We ran r2SCAN on r2SCAN+rVV10 geometries on a surface Co atom (bonded to 9 Co, and to C of the adsorbate; 0.1 Å above the adsorbate-free surface's top heavy atom) beside intact adsorbed Pt(MeCp)Me3 on clean Co(0001) surface (coverage 1.19 per nm²) (remark: at best metastable, as a reacted form is lower) and found that its net Bader charge of the cobalt atom in the ground state is 0.03 e, its final-state Bader charge of Co, including the core-hole charge is -0.06 e, its ground-state spin moment localized on Co is 1.74 μB and its spin moment on the cobalt atom in the core-hole final state is 0.46 μB.